formula, space group, system, theory, remark, result, measured
tetragonal BaRh₂GaAs, No. 107, biaxially strained by -0.5% in the (100) plane, HSE06, -, mean density of states in a window of roughly ±0.2 eV centred on E_F 0.203 states/eV per atom; strain energy per atom 0.441 meV atom⁻¹; half-trace of the in-plane stress tensor (compression negative) -0.654 GPa, -
MnP-type NiGe, -, "[001] axis strained by +2%, remaining dimensions unchanged", HSE06, -, calculated energy band gap 0.0 eV, -
monoclinic Al₆AsPS₄, No. 12, -, r2SCAN+SOC, -, mean density of states in a window of roughly ±0.4 eV centred on E_F 0.263 states/eV per atom, -
ZnSiSb2, Pna21, -, r2SCAN, -, lowest optical phonon frequency at Γ (imaginary shown as negative) 44.85 cm⁻¹, -
SrIr3Ga2, P6/mmm, -, rev-vdW-DF2, -, formation energy -0.4 eV atom⁻¹, -
trigonal TiSnPtSe₆, No. 156, -, rVV10, without LO-TO splitting, highest phonon wavenumber at q = 0 (without LO–TO splitting) 250 cm⁻¹, -
1T-NbTe₂, No. 164, pressure: 0.5 GPa, LDA (VWN), -, mean density of states in a window of roughly ±0.2 eV centred on E_F 0.684 states/eV per atom; mean carrier speed at the Fermi energy 4.284 10⁵ m/s, -
33R-SiC, R3m, +1.5% biaxial strain in the (0001) plane, SG4, -, calculated minimum direct energy gap 2.896 eV, "unstrained SiC (3C, F-43m): smallest direct gap = 6.0 eV (298 K)"
hexagonal InMnO₃, No. 194, pressure: 3 GPa, HSE06, -, lowest optical phonon frequency at Γ (imaginary shown as negative) -226.8 cm⁻¹, -
tetragonal CaPdRuGe₂, No. 119, -, rMS-RPBEl, -, mean atomic volume 18 Å³ per atom, -
SnS2, Pnnm, -, PBEsol, -, mean atomic volume 24 Å³ per atom, -
MgHfAg4, Cmmm, -, HSE03, -, mean density of states in a window of roughly ±0.2 eV centred on E_F 0.358 states/eV per atom, -
PdRuF6, R-3, -0.5% biaxial strain in the (0001) plane, HSE06, -, total magnetic moment per atom 0.5 μB/atom, -
MnP-type WP, No. 62, -, PBEsol, -, lowest optical phonon frequency at Γ (imaginary shown as negative) 126.5 cm⁻¹, -
tetragonal Y₂FeZnC, No. 123, "[110] axis strained by +3.6%, remaining dimensions unchanged", HSE12s, without LO-TO splitting, highest phonon wavenumber at q = 0 (without LO–TO splitting) 704 cm⁻¹, -
Si3C, P-4m2, +0.8% biaxial strain in the (001) plane, LDA, -, mean density of states in a window of roughly ±0.2 eV centred on E_F 0.116 states/eV per atom, -
Ti2BiAs3, Fmm2, -, r2SCAN, -, lattice parameter along the a axis 5.744 angstrom; b 8.999 angstrom; unit cell dimension c 8.718 angstrom; crystallographic density D_x 7.805 g/cc; mean NN distance 2.662 angstrom; mean interatomic distance between arsenic and its 5 nearest neighbouring atoms 2.739 angstrom, -
rhombohedral Au₃AgZn₄, No. 166, -, HSE06, -, mean atomic volume 16 Å³ per atom, -
orthorhombic BaCaMg₂Au₄Sn₂, No. 21, -, PBEsol+D3(BJ), doubtful: it includes the strain energy of another functional's geometry, mixing enthalpy with respect to I-4m2 BaMgAu₂Sn and I-4m2 CaMgAu₂Sn 7.698 meV atom⁻¹, -
trigonal Ga₂Al₄N₃As₃, No. 156, -, vdW-DF2, -, formation energy -0.4 eV atom⁻¹, -
orthorhombic K₂Au₂SeS, No. 26, -, TASK, -, effective mass of electrons 0.52 m_0, -
trigonal CdZn₃S₃Te, No. 156, -1.5% uniaxial deformation along [1-100], r2SCAN, -, strain energy per atom 1.161 meV atom⁻¹; σ_uniaxial (tensile > 0) -1.064 GPa, -
monoclinic MoTiSiGe₃, No. 5, -, PBEsol, -, B_0 155 GPa, -
trigonal CaInSiH, No. 156, -, rSCAN, -, hole conductivity effective mass (directional harmonic mean) 0.475 m_0, -